## gaseous AuMe3(CO)
ωB97M-V//PBE0-D3(BJ) results
multiplicity of the most stable spin state: 1

## gas-phase reaction SbH2(NEtMe) → SbH2(NHMe) + C2H4
transition-state theory on r2SCAN-D4//PBE0-D3(BJ) results
remark: not checked against measurements
lg(k∞/s⁻¹) at T = 200 °C: -13.6
lg(k∞/s⁻¹) at T = 300 °C: -8.9
lg(k∞/s⁻¹) at T = 400 °C: -5.6

## pristine Ru(0001), reaction [C2H3O2]* + MoCl5 → Cl* + [C2H3O2]MoCl4* at a full inhibitor layer of acetic acid (bound by AcOH → C2H3O2* + ½ H2; 7.6 per nm²), lateral cell area: 1.57 nm²
rev-vdW-DF2//r2SCAN+rVV10 results
remark: not checked against measurements; the adsorbed precursor is ionized, so this holds only at about one per cell
energy barrier with respect to the adsorbed state: 2.50 eV

## alpha-Al2O3 (space group R-3c), Nb on Al's site, in its lowest form at each charge
DD-r2SCAN results
remark: not checked against measurements
relaxation volume in charge state 0: 10.6 Å^3

## N on O's site in amorphous InGaZnO4 of low density (5.24 g/cm³), at an O site originally bonded to Ga at 1.82 Å, Ga at 1.89 Å, Zn at 2.03 Å
DD-PBE0 results
remark: a learned potential made the glass; not checked against measurements, and a related check on crystals missed; a single hole may be bound too weakly; one site in one model
Ec − ε(+1/0): 2.14 eV
Ec − ε(0/-1): 1.26 eV
ε(+1/0) − Ev: 1.46 eV
ε(0/-1) − Ev: 2.35 eV

## wurtzite aluminum nitride (space group P63mc, #186), substitutional Pd on the Al site, defect conc. 1E20/cm³, zero charge, 3 unpaired e⁻, directional avg.
r2SCAN + T-matrix and Boltzmann transport results
remark: this method missed its lab check; leaves out scattering by the defect's spin or reorientation
LTC at 300 K with the defect modelled solely by its mass difference ΔM: 149 W/m·K
lattice thermal conductivity at 300 K with defect scattering from force-constant changes only: 196 W/m·K

## two-atom system of uncharged K and I in free space, classical trajectories on the repulsive branch of the lowest potential curve found, at the stated c.m. energy
scalar-relativistic LDA results
remark: not checked against measurements
elastic momentum-transfer cross section Qm at 100 eV: 5.01 Å²
elastic momentum-transfer cross section Qm at 300 eV: 2.93 Å²
elastic momentum-transfer cross section Qm at 1000 eV: 1.45 Å²
elastic momentum-transfer cross section Qm at 3000 eV: 0.709 Å²

## Ga-Zn-O in the amorphous phase (Ga:Zn at. ratio 1:5), Zn atom (bonded to 4 O; 3.91 Å from the defect) at interstitial H (charge -1; as H on metal; nearest metals Ga at 1.6 Å, Zn at 2.0 Å, Zn at 2.8 Å, Zn at 2.9 Å and Zn at 3.1 Å)
HSE06 on r2SCAN geometries results
remark: such values missed their lab check; a learned potential made the glass; usually not the lowest form at this charge; includes a lasting rearrangement of the glass
⁶⁷Zn C_Q: 24.6 MHz

## gas-phase dissociative ionization e⁻ + GeCl3(OiPr) → GeCl2(OiPr) + Cl⁺ + 2 e⁻
PBE0-D3(BJ)//ωB97X-D3(BJ) results
remark: not checked against measurements
thermochemical reaction threshold ΔE(0 K): 16.78 eV

## InAs (indium(III) arsenide) (space group F-43m, #216), coherent (111) twin boundary, ortho-twin
DFT (r2SCAN) results
remark: not checked against measurements
fault energy per unit area: 14.6 mJ/m²
unrelaxed fault energy: 14.9 mJ/m²

## two-atom system of uncharged Na and Cl in free space, lab energies for Na on stationary Cl, classical scattering off the repulsive wall of the lowest electronic state found
scalar-relativistic r2SCAN results
remark: not checked against measurements
nuclear stopping cross-section Sn(E) at E = 165 eV: 204 eV Å²
nuclear stopping cross-section Sn(E) at E = 495 eV: 328 eV Å²
nuclear stopping cross-section Sn(E) at E = 1649 eV: 509 eV Å²
nuclear stopping cross-section Sn(E) at E = 4946 eV: 606 eV Å²

## pristine m-ZrO2(-111), ordered monolayer of the phosphonic acid C10H6F17O3P (R-PO(OH)2 → RPO3H* + H*, R = 1H,1H,2H,2H-perfluorodecyl, H* on a surface anion)
r2SCAN+rVV10 on rev-vdW-DF2 geometries results
remark: this kind of calculation missed its lab check; at one density or more, protons moved, so the layer isn't quite the equation's product
packing density with the lower energy per molecule (2.25 vs. 3.38): 2.25 molecules/nm²

## bixbyite In2O3 (space group Ia-3), Co on In's site, S6-symmetric In site, neutral, 1e20 defects/cm³
PBEsol (partly with r2SCAN force constants) + T-matrix and Boltzmann transport results
remark: the same calculation in r2SCAN missed its lab check
LTC at 300 K with the defect modelled solely by its mass difference ΔM: 12.5 W/m·K
lattice thermal conductivity at 300 K with defect scattering from force-constant changes only: 12.2 W/m·K

## bare Ir(111) surface, C atom (bonded to H and 2 C, and to 2 Ir of the surface) of intact adsorbed RuCp2, at a coverage of 0.98/nm²
r2SCAN ΔSCF on r2SCAN+rVV10 geometries results
remark: not checked against measurements; partly dissociated, with a bond stretched by over 18%; at best metastable, as a reacted form is lower
ΔBE(C 1s) vs. C bonded to H, 2 C and Ru in RuCp2(g) after adding Φ of the adsorbate-free surface: -0.11 eV
initial-state part of the C 1s shift (relative to C bonded to H, 2 C and Ru in gaseous RuCp2, after adding the adsorbate-free surface's work function): 2.69 eV
final-state (screening) part of the C 1s shift (relative to C bonded to H, 2 C and Ru in gaseous RuCp2, after adding the adsorbate-free surface's work function): -2.80 eV

## the second transition state in the aqueous cleavage of the Si-O bond of SiF3-OB(OH)2 (a cluster model of borosilicate glass) by HF with H3O⁺, 3 further explicit waters, etchant at 1 mol/L, its parts already together, associative path; at this point: Si-O forms and H transfer
B3LYP-D4/C-PCM results
remark: a structure keeps a stray imaginary mode
Si–O distance to the leaving group: 1.830 Å
modulus of the imaginary frequency ωi: 49 cm⁻¹
bond-forming Si–O distance: 3.150 Å
angle between the forming bond and the leaving-group bond: 79 °

## regular Al-O bond near the amorphous Al2O3/bixbyite In2O3(001) interface, 0.4 Å into the amorphous Al2O3 from interface 1, total charge 0, reaction: Al-O + H2 → Al-H + H-O
r2SCAN+rVV10 results
remark: one path at one site in one model; the bonds that change differ from those named; not checked against measurements
ΔE‡ (forward): 1.23 eV
reverse energy barrier: 0.13 eV
reaction energy, ΔE: 1.09 eV

## gaseous SiF(OMe), name: fluoro(methoxo)silicon
r2SCAN-D4//ωB97X-D3(BJ) results
remark: not checked against measurements; the ion is at best metastable
adiabatic EA: 0.17 eV
anion VDE: 0.53 eV

## ferroelectric orthorhombic hafnium dioxide, substitutional Ti on the Hf site, M_tot = 0 μ_B at q = 0, M_tot = 1 μ_B at q = -1
DD-r2SCAN results
remark: such values missed their lab check
free-to-bound emission linewidth at 0 K (electron capture in charge state 0): 0.59 eV
PL band width W(0 K) for hole capture by the -1 state: 0.55 eV

## amorphous indium gallium zinc oxide with an atomic ratio of In:Ga:Zn = 2:1:1, 11 O atoms (those within 4 Å of the defect) at an O vacancy (charge +2; the missing O was bonded to 3 In and 1 Zn; nearest metals In at 2.2 Å, In at 2.6 Å, Zn at 2.7 Å, In at 2.7 Å and In at 3.3 Å)
DFT (r2SCAN) results
remark: not checked against measurements; a learned potential made the glass; includes a lasting rearrangement of the glass; without the cell's charged background, about 0.2 eV higher per unit of positive charge
average initial-state O 1s BE shift vs. the same atoms in the defect-free cell: 0.26 eV

## two-atom system of uncharged Ar and Pt in free space, lowest-energy state found, separate α and β spatial orbitals
scalar-relativistic r2SCAN results
twice the total spin projection (2S_z) at 1.3 Å: 0.00
twice the total spin projection (2S_z) at 1.4 Å: 0.00
twice the total spin projection (2S_z) at 1.5 Å: 0.00
twice the total spin projection (2S_z) at 1.6 Å: 0.00
twice the total spin projection (2S_z) at 1.8 Å: 0.00
twice the total spin projection (2S_z) at 2 Å: 0.00

## dissociative attachment process e + NHCl2 → H⁻ + NCl2 in the gas phase
PBE0-D3(BJ)//ωB97X-D3(BJ) results
remark: not checked against measurements
thermochemical reaction threshold ΔE(0 K): 2.59 eV

## CH3NCH_ads → CH2NCH_ads + H_ads on silicon-terminated TaSi2(10-12)
harmonic transition-state theory on r2SCAN+rVV10//rev-vdW-DF2 results
remark: the same calculation in rev-vdW-DF2 missed its lab check on barriers; the surface itself rearranges
log10(k_rev/s⁻¹) at 300 °C, per site at unit coverages: 1.0

## N_O in amorphous In-Zn oxide (In:Zn = 1:2), mean over sites, Fermi level at the conduction band minimum, against ½N2 and ½O2
hybrid DFT (HSE06) results
remark: a learned potential made the glass; not checked against measurements, and a related check on crystals missed; a single hole may be bound too weakly
E_f (q = 0): 4.67 eV

## m-phase Hf0.5Zr0.5O2 (P21/c) containing lanthanum at 6.25% and tantalum at 6.25% of all cations, zero stress, one Hf14Zr14La2Ta2O64 special quasirandom structure (SQS)
DFT (LDA) results
direction-averaged clamped-strain static permittivity: 19.8
smallest eigenvalue of the static εr tensor at zero strain change: 16.0
second-largest principal static permittivity at constant strain: 20.7
highest principal component of the static clamped-strain permittivity: 22.7